Computed values

adsorbed CCHCH(C)O on Ir(211) by rev-vdW-DF2 => closest C(ads)–Ir(surf) contact 1.97 Å, closest O(ads)–Ir(surf) contact 2.09 Å, maximum C–C bond distance in the adsorbate 1.56 Å, adsorbate C–H bond length 1.10 Å, adsorbate C–O bond length 1.47 Å